Calculated properties

Calculations on rhombohedral Al4C3 with PBEsol on HSE06 bands + SOC yield an isotropic average of the electron mobility at room temperature of 266.2 cm²/Vs, an in-plane (basal) electron mobility at room temperature of 333.6 cm²/Vs, an electron mobility along the c axis at room temperature of 131.4 cm²/Vs, an electron mobility along the stress direction at room temperature of 333.6 cm²/Vs, an average μe perpendicular to the stress direction at room temperature of 232.5 cm²/Vs and a directionally averaged hole mobility at room temperature of 23.79 cm²/Vs.
With PBEsol on HSE06 bands + SOC, we obtain for ZrAuGa in F-43m (+0.75% uniaxial strain along [001]) an isotropic average of the electron mobility at room temperature of 415.5 cm²/Vs, an electron mobility along the stress direction at room temperature of 443.6 cm²/Vs and an average μe perpendicular to the stress direction at room temperature of 401.4 cm²/Vs.
With PBEsol on HSE06 bands + SOC, we obtain for chalcopyrite AgGaSe2 in I-42d an isotropic average of the electron mobility at room temperature of 985.1 cm²/Vs, an in-plane (basal) electron mobility at room temperature of 962.7 cm²/Vs, an electron mobility along the c axis at room temperature of 1030 cm²/Vs, a directionally averaged hole mobility at room temperature of 94.25 cm²/Vs, a basal-plane hole mobility at room temperature of 76.04 cm²/Vs and a mobility of holes in the c direction at room temperature of 130.7 cm²/Vs.